Calculated properties

ωB97X-D3(BJ) gives gaseous RhMe(CO)3⁻ (doublet, anion of: tricarbonyl(methyl)rhodium) a minimum Hirshfeld spin population on a single CO ligand of 0.17 and a highest CO ligand spin population (Hirshfeld) of 0.32.

ωB97X-D3(BJ) predicts that gaseous FeCl2(CO)3⁻ (doublet, anion of: tricarbonyldichloroiron) has a minimum Hirshfeld spin population on a single CO ligand of -0.07 and a highest CO ligand spin population (Hirshfeld) of -0.02.